## TaMo3S8 (Imm2), -0.5% uniaxial strain along [001]
vdW-DF results
energy relative to the unstrained cell: 0.269 meV/atom
uniaxial stress, positive in tension: -0.840 GPa

## AlBNP (P-6m2), +2% uniaxial strain along [11-20]
PET-OMat-S+D3(BJ) (machine-learned potential) results
energy relative to the unstrained cell: 6.179 meV/atom
uniaxial stress, positive in tension: 6.994 GPa

## NiAs2 (C2/c), +2% uniaxial strain along [001]
PET-OMAD-S (machine-learned potential) results
energy relative to the unstrained cell: 4.813 meV/atom
uniaxial stress, positive in tension: 4.541 GPa

## ordered In0.5Ga0.5As0.5Sb0.5 (Pmm2), -0.75% biaxial strain in the (001) plane
PET-OMAD-S (machine-learned potential) results
energy relative to the unstrained cell: 0.655 meV/atom
mean in-plane stress, positive in tension: -0.494 GPa

## ordered PbTe0.5S0.5 (R-3m), +1% uniaxial strain along [11-20]
GGA-PBE results
energy relative to the unstrained cell: 0.513 meV/atom
uniaxial stress, positive in tension: 0.525 GPa

## CdTe, -1% uniaxial strain along [001]
PET-OMAD-S (machine-learned potential) results
energy relative to the unstrained cell: 0.206 meV/atom
uniaxial stress, positive in tension: -0.206 GPa

## WS2, sheet, +3% biaxial strain in its plane
GGA-PBE results
energy relative to the unstrained cell: 28.67 meV/atom
mean in-plane stress, positive in tension: 4.943 N/m

## Nb3WO8 (Cmmm), +2% biaxial strain in the (010) plane
PET-OMat-S (machine-learned potential) results
energy relative to the unstrained cell: 13.66 meV/atom
mean in-plane stress, positive in tension: 8.070 GPa